First-principles data

## CH3CHI adsorbed on Ir(111) precovered with 2.9 CH2CHCH2 per nm², 1.03 nm² cell
rev-vdW-DF2 results
shortest C–Ir bond length between adsorbate and surface: 2.04 Å
shortest I–Ir bond length between adsorbate and surface: 2.68 Å
C-H bond length of the adsorbed species: 1.10 Å
C-C bond length of the adsorbed species: 1.51 Å
C-I bond length of the adsorbed species: 2.29 Å